First-principles data

r2SCAN+rVV10//rev-vdW-DF2 run on adsorbed CH3I on silicon-terminated MoSi2(10-11) (hexagonal polymorph) (remark: the same calculation in rev-vdW-DF2 missed its lab check) finished: energy of adsorption (negative = exothermic) = -0.52 eV, formation energy w.r.t. CH4(g) + HI(g) + H2(g) = 0.21 eV
r2SCAN+rVV10//rev-vdW-DF2 run on atomic bromine adsorbed on molybdenum (110) (remark: the same calculation in rev-vdW-DF2 missed its lab check) finished: energy of adsorption (negative = exothermic) = -4.24 eV, formation energy (reference species: HBr(g), H2(g)) = -2.55 eV
vdW-DF2 run on adsorption structure of HI on unterminated cubic TaN(100), distorted, molecular adsorption, coverage 0.65 nm⁻² (remark: the same calculation in r2SCAN+rVV10 missed its lab check; the thin slab distorts; the surface is metastable, as it has a lower form; at best metastable, as a reacted form is lower in r2SCAN+rVV10) finished: adsorption energy, defined as E(adsorbate/surface) − E(surface) − E(free adsorbate) = -0.35 eV
r2SCAN+rVV10//rev-vdW-DF2 run on N2* on Al/Ni-terminated NiAl(110) (remark: the same calculation in rev-vdW-DF2 missed its lab check) finished: energy of adsorption (negative = exothermic) = -0.24 eV, formation energy (reference species: NH3(g), H2(g)) = 1.74 eV
rev-vdW-DF2//r2SCAN+rVV10 run on B(NMe2)3 adsorbed on hydroxylated α-Al2O3(0001), with 15.3 bridging OH per nm², molecular adsorption, coverage 0.73 nm⁻² (remark: not checked against measurements) finished: adsorption energy, defined as E(adsorbate/surface) − E(surface) − E(free adsorbate) = -0.64 eV
RPA@PBEsol//r2SCAN+rVV10 run on NH3 on the 2×1 Si(100) surface, each dimer half NH2- and half H-terminated, with the NH2 ends all on one side of the row, molecular adsorption, coverage 0.85 nm⁻² (remark: not checked against measurements) finished: adsorption energy, defined as E(adsorbate/surface) − E(surface) − E(free adsorbate) = -0.31 eV
optB88-vdW//rev-vdW-DF2 run on CH3CCH adsorbed on Co(0001) (remark: the same calculation in rev-vdW-DF2 missed its lab check) finished: energy of adsorption (negative = exothermic) = -2.65 eV, formation energy (reference species: CH4(g), H2(g)) = 2.12 eV
HSE06-D3//r2SCAN+rVV10 run on AlMe2(OiPr) adsorbed on hydroxylated bixbyite Y2O3(111), with 3.1 bridging OH per nm², molecular adsorption, coverage 0.52 nm⁻² (remark: not checked against measurements; counts from the monomer, though the vapour can be largely dimers) finished: adsorption energy, defined as E(adsorbate/surface) − E(surface) − E(free adsorbate) = -3.77 eV
r2SCAN+rVV10 run on octafluorocyclobutane adsorbed on a free monolayer of MoS2, with one top S in 16 missing, molecular adsorption, coverage 0.72 nm⁻² (remark: not checked against measurements) finished: adsorption energy, defined as E(adsorbate/surface) − E(surface) − E(free adsorbate) = -0.39 eV
HSE06-D3//r2SCAN+rVV10 run on hexafluoroacetylacetone (enol) adsorbed on bare rutile TiO2(110), coverage 0.87 per nm², intact (remark: not checked against measurements; depends on the slab's thickness; at best metastable, as a reacted form is lower in r2SCAN+rVV10) finished: adsorption energy, defined as E(adsorbate/surface) − E(surface) − E(free adsorbate) = -1.75 eV
HSE06-D3//r2SCAN+rVV10 run on N2H4 adsorbed on β-Si3N4(0001) with 6.0 F and 6.0 NH per nm², coverage 0.67 per nm², intact (remark: not checked against measurements) finished: adsorption energy, defined as E(adsorbate/surface) − E(surface) − E(free adsorbate) = -0.54 eV
RPA+rSE@PBEsol//r2SCAN+rVV10 run on AlCl3 adsorbed on α-quartz SiO2(0001) with 9.7 geminal silanols per nm², coverage 0.70 per nm², intact (remark: not checked against measurements; counts from the monomer, though the vapour can be largely dimers) finished: adsorption energy, defined as E(adsorbate/surface) − E(surface) − E(free adsorbate) = -1.53 eV
r2SCAN+rVV10 run on BCl3 + bare TiN(111) (Ti-terminated) system, molecular adsorption, coverage 1.08 nm⁻² (remark: this method missed its lab check; the slab's magnetism is unchecked; the slab's magnetism is probably much exaggerated; at best metastable, as a reacted form is lower in r2SCAN+rVV10) finished: adsorption energy, defined as E(adsorbate/surface) − E(surface) − E(free adsorbate) = -3.07 eV
HSE06-D3//r2SCAN+rVV10 run on Mo(C6H6)2 adsorbed on bare monoclinic WO3(001), coverage 0.92 per nm², intact (remark: not checked against measurements; the program warned about an electronic state; the gap nearly closes, so it's sensitive to the cell and method) finished: adsorption energy, defined as E(adsorbate/surface) − E(surface) − E(free adsorbate) = -2.10 eV
ωB97M-V//r2SCAN+rVV10 run on O2 adsorbed on fluorinated monoclinic HfO2(001), with 7.6 bridging F per nm², coverage 0.95 per nm², intact (remark: not checked against measurements; one of several forms of this termination; the surface is metastable, as it has a lower form) finished: adsorption energy, defined as E(adsorbate/surface) − E(surface) − E(free adsorbate) = -0.26 eV
rev-vdW-DF2 run on tricarbonyl(2,3-dimethylbutadiene)ruthenium adsorbed on bare Ru(0001), molecular adsorption, coverage 0.99 nm⁻² (remark: the same calculation in r2SCAN+rVV10 missed its lab check; at best metastable, as a reacted form is lower in r2SCAN+rVV10) finished: adsorption energy, defined as E(adsorbate/surface) − E(surface) − E(free adsorbate) = -3.60 eV
HSE06-D3//r2SCAN+rVV10 run on H2S on fluorinated wurtzite ZnO(10-10) with 11.9 F/nm², molecular adsorption, coverage 0.75 nm⁻² (remark: not checked against measurements; the surface is metastable, as it has a lower form; a bond of the surface opens) finished: adsorption energy, defined as E(adsorbate/surface) − E(surface) − E(free adsorbate) = -0.82 eV
r2SCAN+rVV10 run on iPrOH adsorbed on Ge(100)-(2×1), with one H on each dimer atom, coverage 0.78 per nm², intact (remark: not checked against measurements) finished: adsorption energy, defined as E(adsorbate/surface) − E(surface) − E(free adsorbate) = -0.37 eV
r2SCAN+rVV10//rev-vdW-DF2 run on CH3F/Pt(111) adsorption system (remark: the same calculation in rev-vdW-DF2 missed its lab check) finished: energy of adsorption (negative = exothermic) = -0.32 eV, formation energy w.r.t. CH4(g) + HF(g) + H2(g) = 0.88 eV
r2SCAN+rVV10//rev-vdW-DF2 run on Al(CH3)Cl2* on Al-terminated RuAl(100) (remark: the same calculation in rev-vdW-DF2 missed its lab check) finished: energy of adsorption (negative = exothermic) = -2.31 eV, E_form using solid Al and CH4, HCl and H2 gases as references = -3.86 eV
RPBE//rev-vdW-DF2 run on AlHBr2* on Al-terminated Al3Ti(110) (remark: the same calculation in rev-vdW-DF2 missed its lab check) finished: energy of adsorption (negative = exothermic) = -1.39 eV, formation energy referenced to solid Al and gas-phase HBr and H2 = -3.02 eV
RPBE//rev-vdW-DF2 run on H2 adsorbed on Ni/Si-terminated NiSi(111) precovered with 10.4 Si per nm², 1.16 nm² cell (remark: the same calculation in rev-vdW-DF2 missed its lab check on clean surfaces) finished: energy of adsorption (negative = exothermic) = 0.03 eV, ΔE_ads relative to the clean surface (positive = weaker adsorption) = 0.01 eV
r2SCAN+rVV10//rev-vdW-DF2 run on TiBr4 adsorbate on the silicon-terminated (111) face of TiSi2 in the C54 structure (remark: the same calculation in rev-vdW-DF2 missed its lab check; some starts fell apart, so it may be short-lived) finished: energy of adsorption (negative = exothermic) = -0.97 eV, formation energy referenced to solid Ti and gas-phase HBr and H2 = -6.14 eV
rev-vdW-DF2//r2SCAN+rVV10 run on HF/F-covered GaN(0001), 3 F per 4 top Ga, molecular adsorption, coverage 0.95 nm⁻² (remark: not checked against measurements; partly dissociated, with a bond stretched by over 18%; the slab has an unscreened polarization field; a bond of the surface opens) finished: adsorption energy, defined as E(adsorbate/surface) − E(surface) − E(free adsorbate) = -1.05 eV
optB88-vdW//rev-vdW-DF2 run on CH3NH2* on Si-terminated NiSi2(111) (remark: the same calculation in rev-vdW-DF2 missed its lab check) finished: energy of adsorption (negative = exothermic) = -1.07 eV, formation energy w.r.t. CH4(g) + NH3(g) + H2(g) = -0.04 eV
r2SCAN+rVV10//rev-vdW-DF2 run on SiCl3N(C(CH3)(NCH3))(CH3) adsorbed on Si-terminated MnP-type RhSi(011) (axes b < a < c) (remark: the same calculation in rev-vdW-DF2 missed its lab check; a lower, chelated state may have been missed) finished: energy of adsorption (negative = exothermic) = -1.54 eV, formation energy referenced to gas-phase CH4, NH3, SiH4, HCl and H2 = 0.39 eV
r2SCAN+rVV10 run on N2 adsorbed on bare amorphous InGaZnO4, coverage 0.86 per nm², intact (remark: not checked against measurements; one small patch, and a learned potential made the glass) finished: adsorption energy, defined as E(adsorbate/surface) − E(surface) − E(free adsorbate) = -0.38 eV
r2SCAN+rVV10 run on Ru(EtCp)2 adsorbed on Ir(111), with a quarter layer of O in fcc hollows (2×2), molecular adsorption, coverage 0.98 nm⁻² (remark: not checked against measurements; partly dissociated, with a bond stretched by over 18%) finished: adsorption energy, defined as E(adsorbate/surface) − E(surface) − E(free adsorbate) = -1.71 eV